First-principles data

* Pd5Sb (C2/m): DFT-r2SCAN formation energy -0.32 eV per atom
* ordered CuSe0.5S0.5 (Pna21): DFT-r2SCAN formation energy -0.22 eV per atom
* FeNi2Rh3 (Cmmm): DFT-r2SCAN formation energy -0.04 eV per atom
* Ti7Sn8SbF48 (P4/mmm): DFT-r2SCAN formation energy -3.06 eV per atom
* Li2Mo3Te4 (P-1), spin-restricted: r2SCAN+rVV10 formation energy -0.55 eV per atom
* La2CoCu2 (Cmcm): DFT-PBEsol formation energy -0.08 eV per atom
* BaSrSn2Se3S (P21): DFT-r2SCAN formation energy -1.41 eV per atom
* Sc2ZrRu2CuAg (I4mm): DFT-r2SCAN formation energy -0.52 eV per atom